Task: estimate the harmonic transition-state theory on r2SCAN+rVV10//rev-vdW-DF2 result for MoBr₄* dissociation to MoBr₃* + Br* on Br/Mo(110) with an initial coverage of 5.3 Br atoms/nm² (1.12 nm² surface supercell) (remark: the same calculation in rev-vdW-DF2 missed its lab check on clean surfaces' barriers; the barrier may be too high, as the path starts above the reactants' lowest state; no saddle, and the path may rise further).
Answer: log10 of the reaction probability per collision from the gas (300 °C, if the layer doesn't block it) 0.0

Task: estimate the scalar-relativistic PBE0 result for the La–Hg pair (neutral atoms, isolated) (most stable electronic state found within the spin-unrestricted approach) (remark: unlike r2SCAN's).
Answer: net number of unpaired spins (0.8 Å apart) 5 and net number of unpaired spins (1 Å apart) 3

Q: What does ωB97X-D3(BJ) give for gaseous InMe(SMe)⁺ (singlet, cation of: (methanethiolato)(methyl)indium)?
A: The In-C distance (center to ligand) is 2.086 Å, the In-S distance is 2.279 Å and the C-In-S angle is 178 degrees.

Q: What does HSE06 on r2SCAN+rVV10 geometries give for brookite TiO₂ with 1 substitutional Ca_Ti and 1 V_O in 8 formula units (lowest-energy config. found, stress σ = 0) (remark: the same calculation in r2SCAN+rVV10 missed its lab check; the brookite cell is partly reconstructed; these methods wrongly put other TiO2 phases below rutile; the brookite cell's phonons weren't tested)?
A: The energy relative to the rutile phase is -61.8 meV per formula unit.